monoclinic SbS₂ (C2/m, No. 12), Te_S center (site 1 of 4), 4.17% Te doping; HSE06+D3; a: 15.22 angstrom; b-axis lattice constant: 3.916 angstrom; c: 11.94 angstrom; mean dopant–neighbour distance over the 3 closest atoms: 2.907 angstrom; volumetric strain based on volume per atom: 2.534 %
Ca6SnSiO2 (I4/mmm); r2SCAN; enthalpy of formation: -1.7 eV per atom